Simulation summary

Formula & Symmetry & Case & Method & Calculated lowest direct bandgap [eV] \\
\hline
Ba$_2$TeH$_2$ & I4/mmm, No. 139 & - & HSE & 2.452 \\
Ge$_5$Si & P2$_1$, No. 4 & (001) surface, H-capped slab of thickness 11.8 Å & HSE & 1.589 \\